crystal & system & theory & remark & result \\
\hline
β-Si3N4(0001) with surface densities of 6.0 nm⁻² for NH2 and 6.0 nm⁻² for NH & band of the Si-N stretch of NH2 bonded to Si (mixed with the motion of the slab's own bonds; 4 modes per cell) at the reacting site before the step Ru(chd)(CO)3 → Ru(chd)(CO)2* + CO (chd = 1,3-cyclohexadiene), computational cell 1.5 nm² in area & DFT (PBEsol) & not checked against measurements & per-cell infrared absorption intensity for light polarized normal to the surface 68 km/mol \\
bare Si(001) slab with the (2×1) reconstruction & band of the Si-H stretch of SiH bonded to B, two Si and Sn (one mode per cell) at the reacting site after the step BH3(g) → BH2* + H* (at the two atoms of one dimer (bare Si and bare Sn)), computational cell 2.4 nm² in area & DFT (PBEsol) & not checked against measurements; the product may have lower forms; rough, from few k-points & absolute IR intensity A per cell (E ∥ surface, both directions summed) 140 km/mol \\
clean germanium (100) surface with p(2×2) dimer buckling & band of the antisymmetric C-H stretch of CH2 bonded to C and N (the lower in wavenumber of 2 such; one mode per cell) at the reacting site after the step Hf(NEtMe)4 → Hf(NEtMe)3* + NEtMe*, computational cell 1.3 nm² in area & r2SCAN+rVV10 & not checked against measurements; the product may have lower forms & per-cell infrared absorption intensity for light polarized normal to the surface 21 km/mol \\
low-cristobalite SiO2(101) (single-silanol coverage: 4.9 nm⁻²) & band of the symmetric C-H stretch of CH3 bonded to O (one mode per cell) at the reacting site after the step O-H* + SiMe3(OMe) → O-SiMe2(OMe)* + CH4, computational cell 1.6 nm² in area & rev-vdW-DF2 & not checked against measurements; the product may have lower forms & per-cell infrared absorption intensity for light polarized normal to the surface 19 km/mol \\
bare Ru(0001) & band of the O-C stretch of CH2 bonded to O and Ru (mixed with the wag of CH2 bonded to O and Ru; one mode per cell) at the reacting site after the step OMe* → H2C=O* + H* (earlier: OMe is adsorbed alone), 1.0 nm² cell & rev-vdW-DF2 & not checked against measurements; the product may have lower forms & per-cell infrared absorption intensity for light polarized normal to the surface 2.2 km/mol \\
a-InGaZnO4 with 6.9 surface OH sites per nm² & band of the W-F stretch of F bonded to W (the lower in wavenumber of 2 such; one mode per cell) at the reacting site after the step O-H* + O-WF5* → (O)2WF4* + HF (earlier: WF6 binds at O-H and loses F as HF), computational cell 1.2 nm² in area & DFT (PBEsol) & not checked against measurements; one small patch, and a learned potential made the glass; the product may have lower forms & per-cell infrared absorption intensity for light polarized normal to the surface 14 km/mol \\
p(2×2)-O on Ir(111) at a quarter monolayer in fcc hollows & band of the bend of CH bonded to two C and Ru (the 2nd highest in wavenumber of 6 such; one mode per cell) at the reacting site after the step RuCp2 → Ru(C5H5)* + C5H5*, computational cell 1.0 nm² in area & rev-vdW-DF2 & not checked against measurements; the product may have lower forms & per-cell infrared absorption intensity for light polarized normal to the surface 0.0 km/mol \\
Si0.5Ge0.5(100) with each dimer bearing OH at its Si end and H at its Ge end, on alternating sides from dimer to dimer along the row & band of the Si-O stretch of OH bonded to Si (mixed with the bend of OH bonded to Si; motion of the slab's own bonds; the higher in wavenumber of 2 such; 2 modes per cell) at the reacting site before the step O-H* + SiMe3(NMe2) → O-SiMe3* + HNMe2, computational cell 1.2 nm² in area & DFT (PBEsol) & not checked against measurements; one random arrangement of the alloy & per-cell infrared absorption intensity for light polarized normal to the surface 1.5 km/mol \\
hydroxylated monoclinic HfO2(001), with 7.6 bridging OH per nm² & band of the bend of OH bonded to two Hf (mixed with the antisymmetric Hf-O stretch of O bonded to three Hf; the 3rd highest in wavenumber of 4 such; 2 modes per cell) at the reacting site after the step O-H* + O-HfCl3* → (O)2HfCl2* + HCl (earlier: HfCl4 binds at O-H and loses Cl as HCl; one surface proton had also moved), 1.1 nm² cell & rev-vdW-DF2 & not checked against measurements; the product may have lower forms & per-cell infrared absorption intensity for light polarized normal to the surface 37 km/mol \\
uncovered (111) face of rhodium & band of the Mo-Cl stretch of Cl bonded to Mo (one mode per cell) at the reacting site after the step MoO2Cl2 → MoO2Cl* + Cl*, computational cell 1.0 nm² in area & DFT (PBEsol) & not checked against measurements; the product may have lower forms & per-cell infrared absorption intensity for light polarized normal to the surface 37 km/mol \\
hydroxylated α-Al2O3(0001) (15.3 bridging OH/nm²) & band of the antisymmetric Al-O stretch of O bonded to three Al (one mode per cell) at the reacting site after the step O-SiMe3* + AlMe3 → O-AlMe2* + SiMe4 (earlier: SiMe3(NMe2) binds at O-H and loses NMe2 as HNMe2), computational cell 1.4 nm² in area & r2SCAN+rVV10 & not checked against measurements; the product may have lower forms & per-cell infrared absorption intensity for light polarized normal to the surface 100 km/mol \\
4H-SiC(0001) slab with one OH adsorbed on every first-layer Si atom & band of the Si-O stretch of OH bonded to Si (the higher in wavenumber of 2 such; one mode per cell), computational cell 1.0 nm² in area & DFT (PBEsol) & not checked against measurements; an idealized termination & per-cell infrared absorption intensity for light polarized normal to the surface 330 km/mol \\